Computed values

| Crystal | Space group | Theory | GH [GPa] | Polycrystalline Young's modulus (Hill) [GPa] | VRH Poisson's ratio | Polycrystalline P-wave velocity [km s⁻¹] | Transverse sound velocity vt of the polycrystalline aggregate [km s⁻¹] | Debye temperature from elastic constants [K] |
|---|---|---|---|---|---|---|---|---|
| AuCuS | Cmcm, no. 63 | GGA-PBEsol | 21.64 | 58.78 | 0.358 | 3.288 | 1.546 | 198.1 |